Simulation summary

Within rev-vdW-DF2, Tl2SiS3 (space group P-1) is found to have an energy required to release solid S of 1.21 eV atom⁻¹ and a mass fraction released as S in the first step of 6.0 %.

Within r2SCAN+rVV10, K2NbVS4 (space group Pmma) (remark: the crystal is unstable) is found to have an energy required to release solid S of 0.55 eV atom⁻¹.

RbYS2 (space group R-3m) was studied in r²SCAN, where its energy required to release solid S equals 4.11 eV atom⁻¹ and its mass fraction released as S in the first step equals 13.4 %.

Na2TiS3 (space group C2/m) was studied in rev-vdW-DF2, where its energy required to release solid S equals 1.22 eV atom⁻¹ and its mass fraction released as S in the first step equals 5.6 %.

KNbS2 (space group P63/mmc) was studied in r²SCAN, where its energy required to release solid S equals 2.42 eV atom⁻¹ and its mass fraction released as S in the first step equals 4.1 %.

Within r²SCAN, Cu2SiS3 (space group Cmc2_1) is found to have an energy required to release solid S of 1.00 eV atom⁻¹ and a mass fraction released as S in the first step of 26.4 %.

RbLu2AsS2 (space group P-3m1) was studied in r²SCAN, where its energy required to release solid S equals 4.15 eV atom⁻¹ and its mass fraction released as S in the first step equals 5.6 %.

copper gallium sulfide (CuGaS2) (space group Cm) was studied in r²SCAN, where its energy required to release solid S equals 1.25 eV atom⁻¹ and its mass fraction released as S in the first step equals 21.7 %.

LaYS3 (space group Pnma) was studied in r2SCAN+rVV10, where its energy required to release solid S equals 2.70 eV atom⁻¹ and its mass fraction released as S in the first step equals 2.5 %.